AgAlSe2O8 (C2/m), S substituting for Se, 1 in 8
functional: DSH
calculated maximum gap around the Fermi energy: 6.307 eV
calculated HOMO-LUMO energy gap ΔEHL: 6.307 eV